DFT results

According to r2SCAN, the Mg-Ag-Ga compound MgAg2Ga3 (space group #65) has a product of resistivity and electron mean free path along the least favourable axis of 9.87 ×10⁻¹⁶ Ω m².
At the r2SCAN level, the rhodium selenide Rh3Se8 (space group #148) shows a product of resistivity and electron mean free path along the least favourable axis of 143 ×10⁻¹⁶ Ω m².
According to r2SCAN, the scandium copper germanide ScCu2Ge2 (space group #129) has a product of resistivity and electron mean free path along the least favourable axis of 46.8 ×10⁻¹⁶ Ω m².
According to r2SCAN, the Mn-Fe-Ir compound Mn2FeIr (space group #119) has a product of resistivity and electron mean free path along the least favourable axis of 18.8 ×10⁻¹⁶ Ω m² and a transport spin polarisation of 43 %.
According to r2SCAN, the V-Ni compound V7Ni6 (space group #166) has a product of resistivity and electron mean free path along the least favourable axis of 28.2 ×10⁻¹⁶ Ω m².
At the r2SCAN level, the calcium scandium rhodium silicide Ca2ScRh5Si2 (space group #127) shows a product of resistivity and electron mean free path along the least favourable axis of 34.9 ×10⁻¹⁶ Ω m².
According to r2SCAN, the Ni-Rh-Pt compound Ni3Rh3Pt2 (space group #47) has a product of resistivity and electron mean free path along the least favourable axis of 7.25 ×10⁻¹⁶ Ω m² and a transport spin polarisation of -3 %.
At the r2SCAN level, PbTa3S6 (space group P63/mcm) shows a product of resistivity and electron mean free path along the least favourable axis of 549 ×10⁻¹⁶ Ω m².
According to r2SCAN, the strontium platinum copper antimonide Sr2PtCu3Sb4 (space group #115) has a product of resistivity and electron mean free path along the least favourable axis of 32.8 ×10⁻¹⁶ Ω m².
According to r2SCAN, the V-Cr-Ru compound V6Cr5Ru (space group #71) has a product of resistivity and electron mean free path along the least favourable axis of 10.5 ×10⁻¹⁶ Ω m² and a transport spin polarisation of -11 %.
At the r2SCAN+U level, the cerium americium oxide Ce6AmO12 (space group #148) shows a product of resistivity and electron mean free path along the least favourable axis of 134 ×10⁻¹⁶ Ω m² and a transport spin polarisation of 100 %.
According to r2SCAN, the Pd-Al compound Pd2Al (space group #62) has a product of resistivity and electron mean free path along the least favourable axis of 19.4 ×10⁻¹⁶ Ω m².
According to r2SCAN, the La-Rh-Au compound LaRhAu (space group #51) has a product of resistivity and electron mean free path along the least favourable axis of 23.0 ×10⁻¹⁶ Ω m².
At the r2SCAN level, V4InC3 (space group P63/mmc) shows a product of resistivity and electron mean free path along the least favourable axis of 55.2 ×10⁻¹⁶ Ω m².
According to r2SCAN+rVV10, the Ca-Au-Bi compound Ca3Au2Bi3 (space group #63) has a product of resistivity and electron mean free path along the least favourable axis of 37.6 ×10⁻¹⁶ Ω m².
According to r2SCAN+rVV10, La2SbTe (space group P4/mmm) has a product of resistivity and electron mean free path along the least favourable axis of 23.7 ×10⁻¹⁶ Ω m².
At the r2SCAN level, Y4PdPSe2 (space group #10) shows a product of resistivity and electron mean free path along the least favourable axis of 43.3 ×10⁻¹⁶ Ω m².
According to r2SCAN, the Ba-Pt-Sn compound BaPt4Sn4 (space group #86) has a product of resistivity and electron mean free path along the least favourable axis of 36.0 ×10⁻¹⁶ Ω m².
According to r2SCAN, the Sc-Ir-Zn compound ScIrZn (space group #189) has a product of resistivity and electron mean free path along the least favourable axis of 19.7 ×10⁻¹⁶ Ω m².
According to r2SCAN, the Cr-Fe-Ir compound CrFe14Ir (space group #65) has a product of resistivity and electron mean free path along the least favourable axis of 13.9 ×10⁻¹⁶ Ω m² and a transport spin polarisation of 42 %.
At the r2SCAN level, the La-Zn-Al compound La8ZnAl2 (space group #71) shows a product of resistivity and electron mean free path along the least favourable axis of 26.3 ×10⁻¹⁶ Ω m².
At the r2SCAN level, the hafnium copper silicide Hf2CuSi2 (space group #12) shows a product of resistivity and electron mean free path along the least favourable axis of 22.0 ×10⁻¹⁶ Ω m².
According to r2SCAN, the Ta-Nb-In compound Ta2NbIn (space group #123) has a product of resistivity and electron mean free path along the least favourable axis of 26.0 ×10⁻¹⁶ Ω m².
At the r2SCAN level, the cesium silver ruthenium oxide CsAgRu2O8 (space group #148) shows a product of resistivity and electron mean free path along the least favourable axis of 127 ×10⁻¹⁶ Ω m² and a transport spin polarisation of 100 %.